PET-MAD-S 1.6 (machine-learned potential) gives Ca<sub>2</sub>RuZn<sub>3</sub> (R-3m, No. 166) an E<sub>f</sub> of -0.3 eV/atom. HSE12s+SOC gives TaCoGe (P6<sub>3</sub>mc, No. 186) a V/N of 14 Å³ per atom. r2SCAN+SOC gives AuInS<sub>2</sub> (P-4m2, No. 115) a V/N of 24 Å³ per atom. GGA-PBEsol gives Cs<sub>2</sub>ZnO<sub>2</sub> (Ibam, No. 72) a bulk modulus K of 27 GPa. MACE-MPA-0 (machine-learned potential) predicts that Ta<sub>2</sub>Pd<sub>3</sub>Ag (P4mm, No. 99) (remark: doubtful: the cell is unstable against strain in DFT) has an elastic constant C<sub>44</sub> of 90.84 GPa and a Hill-averaged Poisson ratio of 0.366. GGA-PBEsol gives W<sub>2</sub>NiAl<sub>3</sub> (R-3m, No. 166) an E<sub>f</sub> of -0.3 eV/atom. r²SCAN predicts that Ag<sub>3</sub>SO<sub>4</sub>F (P-43m, No. 215) (-2% [110] uniaxial strain) has a theoretical E<sub>gap</sub> of 1.2 eV. BEEF-vdW gives Ta<sub>6</sub>CN<sub>2</sub> (P312, No. 149) a DOS within ~0.2 eV of E<sub>F</sub> of 0.309 states/eV per atom. GGA-PBEsol predicts that Mg<sub>2</sub>RuSn (P6<sub>3</sub>/mmc, No. 194) has a V/N of 19 Å³ per atom. GGA-PBEsol predicts that HfZr<sub>4</sub>Ag (P4/mmm, No. 123) has an E<sub>f</sub> of 0.0 eV/atom. LDA gives SrMg<sub>2</sub>H<sub>6</sub> (P-31m, No. 162) an E<sub>f</sub> of -0.4 eV/atom. GGA-PBEsol predicts that CaAg2Ge (R-3m) (remark: without LO-TO splitting) has a top zone-centre optical mode of 198 cm^-1.